Calculated properties

1. TaO₂(100) [P4₂/mnm] grown on BAs(110) [F4̄3m]: r2SCAN+rVV10 (remark: this method failed a lab check: work of separation) work of separation 1.35 J/m^2
2. Ag₃O in P3̄1m: DFT-r2SCAN total magnetic moment per atom 0.0 μB per atom
3. Cd₂Ge₂As₃N in C2: DFT-r2SCAN crystallographic density Dx 5.85 g/cm³, energy above the convex hull of competing phases 115 meV atom⁻¹, cohesive energy per atom 2.96 eV/atom, total density of states (TDOS) at EF 0.00 per eV per atom
4. Nb₂CS₂–monolayer BiOBr interface: r2SCAN+rVV10 rigid work of separation 0.255 J/m^2, height of the monolayer above the substrate surface 3.26 Å, WF of the contact 5.74 eV, vacuum level (VL) shift due to the added sheet -0.0938 eV